{"compound": "Sn3Si3GeC3", "space_group": "Cm, monoclinic", "method": "DFT-r2SCAN", "mean nearest-neighbor distance d_NN(Si) [Å]": 2.010, "mean nearest-neighbor distance d_NN(Ge) [Å]": 2.026}
{"compound": "SnSi4Ge2C", "space_group": "Pm", "method": "DFT-r2SCAN", "mean nearest-neighbor distance d_NN(Si) [Å]": 2.119, "mean nearest-neighbor distance d_NN(Ge) [Å]": 2.278}
{"compound": "Ca3SeSi2C", "space_group": "Cmmm, orthorhombic", "method": "DFT-r2SCAN", "mean nearest-neighbor distance d_NN(Si) [Å]": 1.757}